[r2SCAN+rVV10] monoclinic CuAl (001)/cubic RbGeI3 (110) stack (remark: this method failed a lab check: work of separation): work of separation per unit area = 0.737 J m-2
[r2SCAN+rVV10] rhombohedral NaHoS2 (10-14)/cubic SrTiO3 (100) stack: work of separation per unit area = 1.79 J m-2, minimum interfacial distance = 2.38 angstrom, interface dipole = 0.373 eV
[r2SCAN+rVV10] rhombohedral BaGeF6 (11-20)/tetragonal MgF2 (100) stack: work of separation per unit area = 0.350 J m-2, minimum interfacial distance = 2.16 angstrom, interface dipole = -0.529 eV
[r2SCAN+rVV10] cubic SrS (100)/monoclinic GaTe (20-1) stack: work of separation per unit area = 0.238 J m-2, minimum interfacial distance = 3.51 angstrom, interface dipole = -0.144 eV